Calculated properties

At the HISS level, a Ga dangling bond (backed by three N) with Si in place of the Ga near the interface of SiO2 on the polar faces of Al0.25Ga0.75N (0.6 Å inside Al$_{0.25}$Ga$_{0.75}$N from interface 1, where its (0001) metal face meets SiO$_2$) (remark: one site in one model; a metastable level in HSE06; the defect moves or rebonds away from this site; the same calculation in HSE06 missed its lab check) shows an ε(0/-1) − E$_{VBM}$, Al$_{0.25}$Ga$_{0.75}$N of 4.41 eV.

At the DFT-r2SCAN level, the asymmetric 26.5° grain boundary (7 -12 4)/(-13 -6 2) (Σ19) in fcc Cu (remark: not checked against measurements; may depend on the cell's size) shows a grain boundary energy (γ$_{gb}$) of 1 J/m².

At the DFT-HSE06 level, Hg$_{Ga}$ in indium gallium zinc oxide (InGaZnO$_4$) (space group P2/m) (Ga and Zn ordered in rows, charge 0, spin 1/2, about Cs symmetry, nucleus: Hg with 5 O at 2.09 to 2.21 Å, part of the defect, 2.18 Å from the atom with the most spin) (remark: the isotropic part lacks core polarization) shows a principal ¹⁹⁹Hg hyperfine value (smallest in size) of -1672 MHz, a principal ¹⁹⁹Hg hyperfine value (middle in size) of -2071 MHz and a principal ¹⁹⁹Hg hyperfine value (largest in size) of -2080 MHz.

According to ωB97M-V//ωB97X-D3(BJ), the gas-phase dissociation InH2(OiPr)⁺ → InH2 + OiPr⁺ (rearranged) (remark: not checked against measurements) has a ΔE$_{diss}$(0 K) of 0.39 eV.

At the DFT-PBEsol level, wurtzite-structure Al$_{0.67}$Sc$_{0.33}$N with 8.33% of its cation sites occupied by Ga (Al$_{28}$Sc$_{16}$Ga$_4$N$_{48}$ SQS (one configuration), (0001) film strained biaxially by +3%, homogeneous +P to -P or reverse switching through the layered hexagonal structure) (remark: not checked against measurements) shows an activation barrier for ferroelectric switching of 53.3 meV per formula unit and an energy of the polarization-reversed state with respect to the starting state, for a fixed dopant arrangement of 3.0 meV per formula unit.

According to r2SCAN+rVV10, the reaction Ru(PhEt)(Et-chd·H)* + H2 → RuH(PhEt)(Et-chd·H)* + H* (with that H on an atom that held the fragment) on Cu2O(100) with 5.6 bridging OH per nm² (a model of copper's native oxide), carrying the product of O-H* + Ru(PhEt)(Et-chd) → O-Ru(PhEt)(Et-chd·H)* (simulation cell cross-section 1.43 nm²) has a H–O separation at the saddle point for the bond that forms of 1.83 angstrom, a Ru–H separation at the saddle point for the bond that forms of 2.27 angstrom, a transition-state distance of the cleaved H-H bond of 0.78 angstrom and a lower limit of the transition-state imaginary frequency of 338 cm-1.

At the ωB97M-V//ωB97X-D3(BJ) level, the gas-phase dissociation Ru(CO)3(CNMe)⁺ → Ru(CO)2(CNMe) + CO⁺ (CNMe: methyl isocyanide) (remark: not checked against measurements; far from the other functionals) shows a ΔE$_{diss}$(0 K) of 9.52 eV.

At the r2SCAN molecular dynamics level, one impact of a neutral 14.3 eV Xe atom on pristine Pt(111) (45° off normal, 0 K slab, initial line of flight 1.71 and 0.47 Å from two Pt atoms of the top layer, depth z positive into the slab from the outermost host atom) (remark: one trajectory, not a mean) shows a projectile depth in the 1.3 fs snapshot of -4.37 angstrom, a projectile depth in the 16.5 fs snapshot of -3.87 angstrom, a projectile depth in the 30.6 fs snapshot of -3.41 angstrom, a projectile depth in the 44.8 fs snapshot of -2.95 angstrom, a projectile depth in the 59 fs snapshot of -2.49 angstrom and a projectile depth in the 73.7 fs snapshot of -2.06 angstrom.

At the DFT-r2SCAN level, bulk GaAs (F-43m) in which Ge substitutes for 6.25% of the As (N_Ge = 1.4×10²¹ cm⁻³) (neutral dopants in a periodic supercell, undoped r2SCAN lattice parameters, without SOC) (remark: the same calculation in HSE06 missed its lab check) shows a ΔE$_{BM}$ (pristine host, rigid-band model, equal hole density) of 0.641 eV, an optical effective mass of the undoped host at the same hole concentration in the rigid-band approximation of 0.435 m_e and an unscreened plasma energy of the undoped host in the rigid-band approximation at the same hole concentration of 2.09 eV.

At the optB88-vdW//rev-vdW-DF2 level, the reaction Ti(N(CH3)2)3(Cp)* → Ti(cyclo[CCHCHCHCH])(N(CH3)2)3* + H* on Si-terminated C49-TiSi2(021) (axes a < c < b) (remark: this method puts whole depositions too far uphill) shows an energy change of the surface reaction, each species adsorbed on its own of -0.40 eV.

According to DFT-r2SCAN, a-In-Ga-Zn-O (In:Ga:Zn = 1:2:1) containing an H_i defect (mean over O sites coordinated by 1 Ga and 3 Zn) (remark: a learned potential made the glass; not checked against measurements) has a relative energy with respect to the average oxygen site, charge +1 of 0.03 eV.

According to scalar-relativistic MP2, the isolated neutral Mo–Tc diatomic system (lowest electronic state obtained, classical binary collision, repulsive part of the potential only, energy in the centre-of-mass frame) (remark: not checked against measurements; less sure, as one determinant describes the pair poorly; far from CCSD(T), as second order isn't enough) has a cross section for momentum transfer at an energy of 100 eV of 4.32 Å², a cross section for momentum transfer at an energy of 300 eV of 2.96 Å², a cross section for momentum transfer at an energy of 1000 eV of 1.75 Å² and a cross section for momentum transfer at an energy of 3000 eV of 0.931 Å².